First-principles data

Compound; System; Theory; Remark; Lower limit of log10 of the uptake rate on bare Si over that on Si2N2O (600 °C); Upper limit of log10 of the uptake rate on bare Si over that on Si2N2O (600 °C)
bare Si(100), with buckled dimers (p(2×2)) versus amorphous Si2N2O with 1.7 NH2, 3.4 OH and 3.4 NH per nm²; initial uptake of SiH3Cl with no inhibitor, precursor pressure of 10 Pa; transition-state theory on rev-vdW-DF2//r2SCAN+rVV10 (no better than guessing on published processes); "this method missed its lab check on sticking probabilities; first steps on ideal surfaces, not a film's selectivity; one patch of a glass that a learned potential made; the limits are for a further step that takes 1 s or no time; the slab has a lower form; this approach missed its lab check on selectivity"; 2.4; 3.6